With HSE06, we obtain for Ca2LuSbO6 [C2/m] a calculated band gap of 5.48 eV.
With LDA, we obtain for SrPbMo2O8 [No. 82] (uniaxial strain ∥ [001]: -0.8%) a calculated band gap of 3.19 eV.
With rev-vdW-DF2, we obtain for Ga2SSe2 [No. 164] a calculated band gap of 0.00 eV.
Calculations on LiCd2GaS4 [I-4] (+1.5% biaxial strain in the (001) plane) with r2SCAN yield a calculated band gap of 2.34 eV.
With HISS, we obtain for LaMnGe [No. 59] (magnetic moments in a 90° spiral) a calculated band gap of 0.00 eV.
With PBEsol, we obtain for TiPt3Ag2 [No. 65] a calculated band gap of 0.00 eV.
With HSE06, we obtain for TiMo3S2Te6 [No. 156] (3 GPa) a calculated band gap of 0.00 eV.
With B3LYP, we obtain for Fr2AsOF5 [No. 107] (1.5 GPa) a calculated band gap of 5.38 eV.
Calculations on YCo [No. 63] (uniaxial strain ∥ [100]: -3%) with HSEsol yield a calculated band gap of 0.00 eV.
Calculations on PbMg2As2O8 [No. 148] with PBEsol yield a calculated band gap of 3.55 eV.
With HSE06, we obtain for Fe14AlSn [No. 65] (+2% (010) biaxial strain) a calculated band gap of 0.00 eV.
When unstrained MoAl2 (phase not stated) is measured, the band gap is 0 eV (metallic, no gap). Calculations on MoAl2 [I4/mmm] (on the lattice of CoAl2) with HSE06 yield a calculated band gap of 0.00 eV.
With HSE06, we obtain for Ti6Sb2O [No. 12] a calculated band gap of 0.00 eV.
Calculations on BeCd3Se2Te2 [No. 25] with r2SCAN0 yield a calculated band gap of 2.46 eV.
Calculations on CrCu3 [No. 221] with PBEsol (remark: not the ground state) yield a calculated band gap of 0.00 eV.
With PBEsol+SOC, we obtain for Zr2MnAg [No. 123] (7.5 GPa) a calculated band gap of 0.00 eV.